DFT results

Compound & Space group & Case & Theory & Remark & Result & measured \\
\hline
InLu$_2$N$_3$ & Immm & - & SevenNet-0+D3(BJ) (machine-learned potential) & - & bulk modulus 157 GPa & - \\
CGe$_2$Si$_4$Sn & P3m1 & P3m1 chemical order, 23% hetero-pairs & GFN1-xTB (tight binding) & - & relative energy vs. the P3m1 ordering with 31% heteroatomic pairs -86.05 meV atom⁻¹ & - \\
Cd$_4$S$_2$SeTe & P3m1 & - & PBE+D3 & doubtful: it includes the strain energy of another functional's geometry & formation energy from the elements -0.58 eV atom⁻¹ & - \\
O$_8$Si$_3$Zr & R3m & under an applied pressure of 0.5 GPa & WC & - & calculated E$_g$^dir 4.905 eV & - \\
LuScSi2O7 & C2 & at 8 GPa & r²SCAN & - & hole effective mass (harmonic mean over directions) 2.750 m_e & - \\
HfTiGe2 & Cmmm & - & PBE & - & DOS near E$_F$ (about ±0.2 eV) 0.477 states/eV per atom & - \\
zinc-blende AlP & F-43m & - & PBEsol+D3 & - & calculated bandgap 1.43 eV & band gap = 2.5 eV (sphalerite, 298 K) \\
C$_4$NbTa$_3$ & Pmm2 & uniaxially strained by +0.5% along [001] & LDA & - & atomic volume 11.2 Å³/atom & - \\
AlMo$_6$Ti & Pm$\bar{3}$ & uniaxially strained by -1.5% along [111] & RPBE & - & DOS near E$_F$ (about ±0.2 eV) 0.737 states/eV per atom; E$_{strained}$ − E$_{unstrained}$ 2.143 meV atom⁻¹; uniaxial stress (tension positive) -2.895 GPa & - \\
O$_5$SZr & Pnma & - & PBE & - & CBM effective mass 1.02 m_e & - \\
BP & P6$_3$/mmc & - & PET-OMat-S (machine-learned potential) & - & energy relative to zinc blende 1236 meV atom⁻¹ & - \\
Cd$_3$MgO$_6$Sn$_2$ & P3m1 & - & WC & - & formation energy from the elements -1.32 eV atom⁻¹ & - \\
CrN$_3$TaW & P$\bar{6}$ & - & r²SCAN & - & magnetic moment per atom 0.36 Bohr magnetons per atom & - \\
WTiS2Se2 & P3m1 & - & GFN1-xTB (tight binding) & doubtful: it relaxed to a cell whose proportions differ from the given one's by over 8% & bulk modulus 56 GPa & - \\
Mo$_2$N$_5$Zr$_3$ & R$\bar{3}$m & ε$_{biax}$ = -0.5% in the (0001) plane & PBEsol & - & DOS near E$_F$ (about ±0.2 eV) 0.478 states/eV per atom; E$_{strained}$ − E$_{unstrained}$ 0.777 meV atom⁻¹; average of the two in-plane principal stresses (tension taken as positive) -2.121 GPa & - \\
hexagonal O$_3$W & P6/mmm & - & GLLB-SC & - & calculated E$_g$^dir 2.818 eV & O3W (P21/c): smallest direct gap = 3.5 eV (direct optical gap, photoelectrochemical) \\